Simulation summary

With DFT-PBEsol, we obtain for the (110) surface plane of orthorhombic tridymite (silica) [C222$_1$] (4.4 Å film) an electron affinity of 2.89 eV. Measurements on SiO2 (amorphous) find an electron affinity of 0.9 eV (298 K).